Calculated properties

Q: What does PBEsol at r²SCAN's lattice give for B on the Ga site neighboring Te on the As site (B_{Ga}–Te_{As}) in GaAs (charge +1, C3v symmetry, local vibrational mode: the highest of 2, 2-fold degenerate)?
A: The harmonic mode frequency ω (64-site supercell, Brillouin zone sampled at one point) is 530 cm^-1.

Task: estimate the r²SCAN on r²SCAN+rVV10 geometries result for a t-ZrO2 (101) slab in vacuum (P42/nmc, 6 cation layers) (1 Nb on Zr sites and 1 N on O sites per 45 Å² cell, outermost cation layer, unterminated, Miller indices referred to a 3.6 × 3.6 × 5.2 Å cell) (remark: not checked against measurements).
Answer: Nb substitution energy, monoclinic NbON consumed and monoclinic ZrO2 produced 0.290 eV per Nb and change in vacuum-level offset upon doping (face nearer the dopants minus far face) -0.11 eV

Task: estimate the PBEsol on HSE06 geometries result for C on the N site neighboring C on the N site (C_{N}–C_{N}) in hexagonal BN (experimental lattice parameters, charge state +1, S = 1/2, approximately C_2v symmetry).
Answer: combined contribution of all boron atoms to the net spin magnetisation 0.09 electrons, combined contribution of all carbon atoms to the net spin magnetisation 0.37 electrons and combined contribution of all nitrogen atoms to the net spin magnetisation 0.54 electrons

Q: What does G0W0@ωB97X-D3(BJ)//ωB97X-D3(BJ) give for gaseous CO(OH)2 (name: carbonic acid)?
A: The BE of occupied level 7 (levels counted from the highest, degeneracies grouped) is 17.8 eV and the BE of occupied level 8 (levels counted from the highest, degeneracies grouped) is 19.0 eV.